Relaxed structures from a DFT study of ZrI2 adsorbed on Al-terminated D023-ZrAl3(110)

They can include metastable forms and reference structures, such as a clean host or a free molecule. Learned potentials proposed many of the starting structures, and made any amorphous part.

A slab (Al66I2Zr19), relaxed in rev-vdW-DF2 with the first 48 atoms held:
87
Lattice="12.1265 0 0 -0.2084 12.1247 0 0 0 25" pbc="T T F"
Al 6.063 0 6
Al 0.993 1.01 6
Al 8.05 2.021 6
Al 2.979 3.031 6
Al 10.036 4.042 6
Al 4.966 5.052 6
Al -0.104 6.062 6
Al 6.952 7.073 6
Al 1.882 8.083 6
Al 8.938 9.094 6
Al 3.869 10.104 6
Al 10.925 11.114 6
Al 3.529 0.505 7.417
Zr 10.662 1.439 7.417
Zr 5.437 2.602 7.417
Al 0.444 3.537 7.417
Al 7.502 4.546 7.417
Zr 2.508 5.481 7.417
Zr 9.41 6.644 7.417
Al 4.416 7.579 7.417
Al 11.474 8.588 7.417
Zr 6.481 9.523 7.417
Zr 1.256 10.685 7.417
Al 8.389 11.62 7.417
Al 6.063 0 8.834
Al 0.993 1.01 8.834
Al 8.05 2.021 8.834
Al 2.979 3.031 8.834
Al 10.036 4.042 8.834
Al 4.966 5.052 8.834
Al -0.104 6.062 8.834
Al 6.952 7.073 8.834
Al 1.882 8.083 8.834
Al 8.938 9.094 8.834
Al 3.869 10.104 8.834
Al 10.925 11.114 8.834
Zr 3.451 0.581 10.25
Al 10.584 1.516 10.25
Al 5.515 2.525 10.25
Zr 0.522 3.46 10.25
Zr 7.423 4.623 10.25
Al 2.43 5.558 10.25
Al 9.488 6.567 10.25
Zr 4.495 7.502 10.25
Zr 11.396 8.665 10.25
Al 6.403 9.599 10.25
Al 1.334 10.608 10.25
Zr 8.467 11.543 10.25
Al 6.083 0.004 11.648
Al 8.052 2.022 11.58
Al 10.039 4.036 11.591
Al 12.021 6.056 11.588
Al 1.88 8.087 11.568
Al 3.873 10.103 11.589
Al 1.003 1.02 11.725
Al 2.974 3.029 11.692
Al 4.981 5.054 11.714
Al 6.938 7.056 11.723
Al 8.951 9.107 11.721
Al 10.921 11.1 11.719
Zr 6.477 9.524 13.039
Al 3.519 0.508 13.08
Zr 10.674 1.435 13.067
Zr 5.433 2.584 13.069
Zr 2.509 5.467 13.055
Zr 9.421 6.63 13.051
Zr 1.28 10.679 13.073
Al 0.517 3.459 13.41
Al 7.435 4.601 13.424
Al 4.482 7.511 13.416
Al 11.406 8.661 13.438
Al 8.421 11.578 13.403
Al 8.066 2.026 14.232
Al 10.045 4.04 14.247
Al -0.105 6.058 14.24
Al 1.872 8.056 14.206
Al 3.886 10.043 14.293
Al 6.032 -0.001 14.373
Al 4.972 5.074 14.539
Al 6.95 7.063 14.535
Al 8.934 9.111 14.534
Al 10.886 11.119 14.547
Al 1.023 0.987 14.648
Al 2.978 3.076 14.603
Zr 3.559 0.489 15.863
I 3.348 10.18 17.285
I 3.662 2.719 17.563

A slab (Al66I2Zr19), relaxed in rev-vdW-DF2 with the first 48 atoms held:
87
Lattice="12.1265 0 0 -0.2084 12.1247 0 0 0 25" pbc="T T F"
Al 6.063 0 6
Al 0.993 1.01 6
Al 8.05 2.021 6
Al 2.979 3.031 6
Al 10.036 4.042 6
Al 4.966 5.052 6
Al -0.104 6.062 6
Al 6.952 7.073 6
Al 1.882 8.083 6
Al 8.938 9.094 6
Al 3.869 10.104 6
Al 10.925 11.114 6
Al 3.529 0.505 7.417
Zr 10.662 1.439 7.417
Zr 5.437 2.602 7.417
Al 0.444 3.537 7.417
Al 7.502 4.546 7.417
Zr 2.508 5.481 7.417
Zr 9.41 6.644 7.417
Al 4.416 7.579 7.417
Al 11.474 8.588 7.417
Zr 6.481 9.523 7.417
Zr 1.256 10.685 7.417
Al 8.389 11.62 7.417
Al 6.063 0 8.834
Al 0.993 1.01 8.834
Al 8.05 2.021 8.834
Al 2.979 3.031 8.834
Al 10.036 4.042 8.834
Al 4.966 5.052 8.834
Al -0.104 6.062 8.834
Al 6.952 7.073 8.834
Al 1.882 8.083 8.834
Al 8.938 9.094 8.834
Al 3.869 10.104 8.834
Al 10.925 11.114 8.834
Zr 3.451 0.581 10.25
Al 10.584 1.516 10.25
Al 5.515 2.525 10.25
Zr 0.522 3.46 10.25
Zr 7.423 4.623 10.25
Al 2.43 5.558 10.25
Al 9.488 6.567 10.25
Zr 4.495 7.502 10.25
Zr 11.396 8.665 10.25
Al 6.403 9.599 10.25
Al 1.334 10.608 10.25
Zr 8.467 11.543 10.25
Al 8.045 2.03 11.636
Al 10.035 4.038 11.586
Al 12.02 6.064 11.592
Al 1.882 8.084 11.591
Al 3.873 10.104 11.569
Al 5.841 12.12 11.619
Al 0.993 1.026 11.718
Al 2.96 3.02 11.719
Al 4.977 5.069 11.722
Al 6.931 7.078 11.733
Al 8.936 9.097 11.709
Al 10.92 11.098 11.721
Zr 5.429 2.603 13.035
Al 8.405 11.604 13.037
Zr 10.635 1.44 13.085
Zr 2.485 5.49 13.05
Zr 9.393 6.671 13.085
Zr 1.25 10.691 13.057
Zr 6.489 9.541 13.184
Al 7.467 4.535 13.347
Al 11.464 8.632 13.295
Al 3.473 0.567 13.43
Al 0.496 3.47 13.413
Al 4.475 7.509 13.373
Al 10.041 4.052 14.246
Al 3.824 10.117 14.211
Al 6.06 0.063 14.316
Al 12.017 6.055 14.255
Al 1.881 8.083 14.254
Al 8.04 2.005 14.356
Al 1.017 1.014 14.547
Al 2.969 3.033 14.533
Al 4.978 5.059 14.539
Al 6.985 6.922 14.597
Al 9.122 9.049 14.62
Al 10.948 11.122 14.658
Zr 8.374 11.605 15.796
I 6.52 9.386 16.422
I 9.207 0.628 18.206

A slab (Al66I2Zr19), relaxed in rev-vdW-DF2 with the first 48 atoms held:
87
Lattice="12.1265 0 0 -0.2084 12.1247 0 0 0 25" pbc="T T F"
Al 6.063 0 6
Al 0.993 1.01 6
Al 8.05 2.021 6
Al 2.979 3.031 6
Al 10.036 4.042 6
Al 4.966 5.052 6
Al -0.104 6.062 6
Al 6.952 7.073 6
Al 1.882 8.083 6
Al 8.938 9.094 6
Al 3.869 10.104 6
Al 10.925 11.114 6
Al 3.529 0.505 7.417
Zr 10.662 1.439 7.417
Zr 5.437 2.602 7.417
Al 0.444 3.537 7.417
Al 7.502 4.546 7.417
Zr 2.508 5.481 7.417
Zr 9.41 6.644 7.417
Al 4.416 7.579 7.417
Al 11.474 8.588 7.417
Zr 6.481 9.523 7.417
Zr 1.256 10.685 7.417
Al 8.389 11.62 7.417
Al 6.063 0 8.834
Al 0.993 1.01 8.834
Al 8.05 2.021 8.834
Al 2.979 3.031 8.834
Al 10.036 4.042 8.834
Al 4.966 5.052 8.834
Al -0.104 6.062 8.834
Al 6.952 7.073 8.834
Al 1.882 8.083 8.834
Al 8.938 9.094 8.834
Al 3.869 10.104 8.834
Al 10.925 11.114 8.834
Zr 3.451 0.581 10.25
Al 10.584 1.516 10.25
Al 5.515 2.525 10.25
Zr 0.522 3.46 10.25
Zr 7.423 4.623 10.25
Al 2.43 5.558 10.25
Al 9.488 6.567 10.25
Zr 4.495 7.502 10.25
Zr 11.396 8.665 10.25
Al 6.403 9.599 10.25
Al 1.334 10.608 10.25
Zr 8.467 11.543 10.25
Al 6.063 0.003 11.58
Al 8.044 1.995 11.629
Al 10.055 4.035 11.606
Al -0.104 6.059 11.582
Al 1.886 8.084 11.586
Al 3.869 10.103 11.588
Al 1.009 1.026 11.723
Al 2.978 3.014 11.723
Al 4.97 5.055 11.714
Al 6.946 7.074 11.695
Al 8.955 9.096 11.725
Al 10.91 11.1 11.719
Zr 10.654 1.447 13.032
Al 7.505 4.52 13.023
Zr 2.513 5.484 13.047
Zr 6.478 9.526 13.049
Zr 5.46 2.603 13.1
Zr 9.38 6.606 13.134
Zr 1.264 10.675 13.051
Al 3.457 0.582 13.442
Al 0.496 3.493 13.388
Al 4.493 7.501 13.408
Al 11.396 8.647 13.434
Al 8.434 11.589 13.391
Al -0.083 6.081 14.227
Al 1.889 8.085 14.238
Al 3.87 10.101 14.241
Al 5.848 12.1 14.23
Al 8.053 2.02 14.336
Al 10.125 4.021 14.388
Al 0.985 1.031 14.538
Al 8.935 9.145 14.543
Al 10.908 11.123 14.529
Al 2.929 3.054 14.557
Al 4.976 5.038 14.601
Al 6.94 7.179 14.684
Zr 7.636 4.65 15.725
I 9.988 4.013 17.305
I 6.837 6.823 17.511

A slab (Al66I2Zr19), relaxed in rev-vdW-DF2 with the first 48 atoms held:
87
Lattice="12.1265 0 0 -0.2084 12.1247 0 0 0 25" pbc="T T F"
Al 6.063 0 6
Al 0.993 1.01 6
Al 8.05 2.021 6
Al 2.979 3.031 6
Al 10.036 4.042 6
Al 4.966 5.052 6
Al -0.104 6.062 6
Al 6.952 7.073 6
Al 1.882 8.083 6
Al 8.938 9.094 6
Al 3.869 10.104 6
Al 10.925 11.114 6
Al 3.529 0.505 7.417
Zr 10.662 1.439 7.417
Zr 5.437 2.602 7.417
Al 0.444 3.537 7.417
Al 7.502 4.546 7.417
Zr 2.508 5.481 7.417
Zr 9.41 6.644 7.417
Al 4.416 7.579 7.417
Al 11.474 8.588 7.417
Zr 6.481 9.523 7.417
Zr 1.256 10.685 7.417
Al 8.389 11.62 7.417
Al 6.063 0 8.834
Al 0.993 1.01 8.834
Al 8.05 2.021 8.834
Al 2.979 3.031 8.834
Al 10.036 4.042 8.834
Al 4.966 5.052 8.834
Al -0.104 6.062 8.834
Al 6.952 7.073 8.834
Al 1.882 8.083 8.834
Al 8.938 9.094 8.834
Al 3.869 10.104 8.834
Al 10.925 11.114 8.834
Zr 3.451 0.581 10.25
Al 10.584 1.516 10.25
Al 5.515 2.525 10.25
Zr 0.522 3.46 10.25
Zr 7.423 4.623 10.25
Al 2.43 5.558 10.25
Al 9.488 6.567 10.25
Zr 4.495 7.502 10.25
Zr 11.396 8.665 10.25
Al 6.403 9.599 10.25
Al 1.334 10.608 10.25
Zr 8.467 11.543 10.25
Al 6.059 0.009 11.561
Al 8.05 2.025 11.585
Al 10.034 4.038 11.584
Al -0.103 6.056 11.579
Al 3.873 10.1 11.57
Al 2.973 3.031 11.71
Al 4.974 5.066 11.727
Al 6.929 7.055 11.719
Al 1.879 8.08 11.654
Al 8.937 9.094 11.68
Al 10.909 11.115 11.678
Al 1.021 1.047 11.76
Zr 10.653 1.451 13.042
Zr 9.418 6.628 13.044
Zr 6.463 9.54 13.034
Zr 1.273 10.671 13.022
Zr 5.443 2.595 13.052
Zr 2.491 5.487 13.064
Al 3.478 0.557 13.37
Al 0.515 3.452 13.428
Al 7.431 4.614 13.421
Al 4.457 7.534 13.413
Al 11.412 8.646 13.365
Al 8.461 11.552 13.4
Al 6.097 0.017 14.205
Al 8.057 2.023 14.238
Al 10.037 4.032 14.238
Al 12.006 6.046 14.237
Al 3.929 10.11 14.289
Al 1.874 8.037 14.414
Al 2.975 3.011 14.54
Al 6.928 7.071 14.547
Al 8.908 9.07 14.459
Al 10.916 11.15 14.507
Al 4.969 5.074 14.552
Al 0.997 0.984 14.673
Zr 1.394 10.474 15.945
I 3.884 10.7 17.215
I 11.035 10.207 17.279
